Computed values

When a surface Ru atom (bonded to 9 Ru, and to N of the adsorbate; 0.1 Å above the adsorbate-free surface's top heavy atom) beside intact adsorbed NMe3 on bare Ru(0001) (coverage 0.99 per nm²) is calculated with RPBE ΔSCF on r2SCAN+rVV10 geometries (remark: its lab check passed, but had no case like this), the Ru 3d5/2 binding energy (referenced to the Fermi level, calibrated to one measured line) is 279.79 eV and the binding energy offset of the ruthenium 3d5/2 photoemission peak from the substrate's own peak is -0.20 eV.